Q: What does r2SCAN give for tetragonal In5NiYb (space group P4/mmm, #123)?
A: The energy of formation is -0.39 eV/atom.

Q: What does PBEsol give for rhombohedral PbCaLi2Cl6 (space group R3, #146) (+3% strain along [0001], no Poisson relaxation) (remark: doubtful)?
A: The hole mass (harmonic mean over directions) is 2.388 m_e.

Task: estimate the LDA result for trigonal ZrTi2Se2Te4 (space group P3m1, #156) (+1.6% equibiaxial strain in (0001), other strain components zero).
Answer: density of states within about 0.2 eV of the Fermi level 0.800 states/eV per atom

Q: What does GAM give for trigonal Sc5SbS4Te5 (space group P3m1, #156) (remark: doubtful: it includes the strain energy of another functional's geometry)?
A: The energy of formation is -0.84 eV/atom.

Q: What does r2SCAN give for cubic SnTiPb2O6 (space group Fm-3m, #225)?
A: The energy of formation is -2.08 eV/atom.

Q: What does r2SCAN give for orthorhombic W2NbCN2 (space group Amm2, #38) (under uniaxial strain of -2% in the [100] direction)?
A: The longest distance from N to its first shell of neighbours is 2.222 Å and the mean transverse strain is 0.450 %.

Task: estimate the HSE06 result for orthorhombic AgNiRhCo (space group Cmm2, #35) (at the lattice parameters of RuRhNiAg).
Answer: net moment 0.92 μB/atom

Q: What does r2SCAN give for orthorhombic CaKClBr2 (space group Cmcm, #63)?
A: The volume is 30.7 Å³/atom.